Within r2SCAN, the (11-1) facet of Cu2Ga2Se3S [C2, no. 5] (CuGaSeS termination above GaSe2, from the bulk band edges) is found to have a valence band maximum below the vacuum level of 5.15 eV. The (001) facet of Cu2ZrF8 [I222, no. 23] (2 F termination above Cu and 2 F, from the bulk band edges) was studied in r2SCAN, where its valence band maximum below the vacuum level equals 7.86 eV. Within r2SCAN+rVV10, the (01-18) facet of PbSnTe2 [R3m, no. 160] (Sn termination above Te, from the bulk band edges) is found to have a valence band maximum below the vacuum level of 4.30 eV. The (11-1) facet of NbS4 [C2/c, no. 15] (3 S termination above S, from the bulk band edges) was studied in r2SCAN+rVV10, where its valence band maximum below the vacuum level equals 4.85 eV. The (021) facet of SrV2O5 [Pmmn, no. 59] (O termination above O and V, from the bulk band edges) was studied in r2SCAN+U, where its valence band maximum below the vacuum level equals 5.67 eV. Within HSE06, the (20-1) facet of La3ONSe2 [C2/m, no. 12] (O termination above La, from the bulk band edges) is found to have a valence band maximum below the vacuum level of 4.89 eV. The (110) facet of NaEu(C2O4)(SO3)·3H2O [P-1, no. 2] (O (out of OH2) termination above H, OS, O, 2 H (out of OH2) and H, from the bulk band edges) was studied in HSE06, where its valence band maximum below the vacuum level equals 7.29 eV. Within r2SCAN, the (111) facet of FeSi-type ruthenium monosilicide (Si termination above 3 Ru, from the bulk band edges) is found to have a valence band maximum below the vacuum level of 5.08 eV. Within r2SCAN+U, the (100) surface of BiMnO(AsO4) [P-1] (ending in BiO over O, from the bulk band edges) is found to have a valence band maximum below the vacuum level of 5.02 eV. The (110) facet of zinc-blende beryllium selenide (BeSe termination above BeSe, from the bulk band edges) was studied in HSE06, where its valence band maximum below the vacuum level equals 6.47 eV. Within HSE06, the (01-15) facet of 3R-YCuO2 (a half layer of YO2 termination above Cu, from the bulk band edges) is found to have a valence band maximum below the vacuum level of 5.91 eV. Within r2SCAN, the (10-10) facet of LaInTeO6 [P312, no. 149] (In termination above 2 O, from the bulk band edges) is found to have a valence band maximum below the vacuum level of 6.56 eV. Within HSE06, the (010) surface of La4O4Se3 [Amm2] (ending in Se (out of La4O4Se3) over La4O4Se (out of La4O4Se3) and La4O4Se3, from the bulk band edges) is found to have a valence band maximum below the vacuum level of 5.26 eV. Within r2SCAN+rVV10, the (021) surface of AlPSe3S [P1] (ending in SeS over AlP, from the bulk band edges) is found to have a valence band maximum below the vacuum level of 6.80 eV. The (210) surface of TbN [Fm-3m] (ending in TbN over TbN, from the bulk band edges) was studied in HSE06 (remark: 4f levels left out), where its valence band maximum below the vacuum level equals 3.65 eV. Within HSE06, the (010) facet of Ce2NCl3 [Ibam, no. 72] (Cl termination above Ce, from the bulk band edges) is found to have a valence band maximum below the vacuum level of 6.39 eV. Within HSE06, the (010) facet of M'-lutetium tantalate (2 O termination above Lu, from the bulk band edges) is found to have a valence band maximum below the vacuum level of 8.86 eV. Within r2SCAN, the (100) facet of Sr4Hf3SnO12 [P-1, no. 2] (2 O termination above O and Sr2HfSn, from the bulk band edges) is found to have a valence band maximum below the vacuum level of 6.54 eV. The (001) facet of Sr2ZnO3 [Pnma, no. 62] (Zn termination above O, from the bulk band edges) was studied in HSE06, where its valence band maximum below the vacuum level equals 5.77 eV. The (10-11) facet of SrAs [P-62m, no. 189] (a half layer of Sr termination above As, from the bulk band edges) was studied in r2SCAN+rVV10, where its valence band maximum below the vacuum level equals 2.79 eV. The (011) facet of C4H14CdCl4N2 [P21/c, no. 14] (Cl termination above Cd2Cl2, from the bulk band edges) was studied in r2SCAN+rVV10, where its valence band maximum below the vacuum level equals 7.58 eV. The (11-1) facet of Ca5Si2N6 [C2/m, no. 12] (Ca (out of CaN) termination above N (out of CaN) and Si, from the bulk band edges) was studied in r2SCAN, where its valence band maximum below the vacuum level equals 2.93 eV. Within r2SCAN, the (110) facet of CoC4N6 (cobalt(II) dicyanamide) [Pnnm, no. 58] (N termination above 2 C, from the bulk band edges) is found to have a valence band maximum below the vacuum level of 6.50 eV. Within HSE06, the (001) facet of Sr2InOsO6 [P21/c, no. 14] (O termination above 2 Sr, from the bulk band edges) is found to have a valence band maximum below the vacuum level of 3.73 eV. The (001) facet of HoBi2O4Cl [P4/mmm, no. 123] (a half layer of Cl termination above Bi, from the bulk band edges) was studied in HSE06 (remark: 4f levels left out), where its valence band maximum below the vacuum level equals 7.35 eV. Within HSE06, the (010) surface of MgSe2 [Pnnm] (ending in Se over Mg, from the bulk band edges) is found to have a valence band maximum below the vacuum level of 5.85 eV. Within HSE06, the (10-11) facet of 12R-Cs2NaAlF6 (0.5 F (out of 3 F) termination above F, from the bulk band edges) is found to have a valence band maximum below the vacuum level of 8.79 eV. Within HSE06, the (001) facet of Cu2Ga2TeS3 [C2, no. 5] (Cu termination above Te, from the bulk band edges) is found to have a valence band maximum below the vacuum level of 5.50 eV. Within r2SCAN, the (010) facet of CuV4O11 [Cm, no. 8] (CuV4O11 termination above CuV4O11, from the bulk band edges) is found to have a valence band maximum below the vacuum level of 7.75 eV. The (0001) facet of BiSb3Te6 [R3m, no. 160] (Te termination above Bi, from the bulk band edges) was studied in HSE06, where its valence band maximum below the vacuum level equals 4.96 eV. The (110) facet of Sr3Al2As4 [C2/c, no. 15] (AlAs termination above Sr, from the bulk band edges) was studied in HSE06, where its valence band maximum below the vacuum level equals 3.91 eV. Within HSE06, the (001) facet of ZrSe3 (zirconium triselenide) [P21/m, no. 11] (2 Se termination above Zr, from the bulk band edges) is found to have a valence band maximum below the vacuum level of 5.80 eV.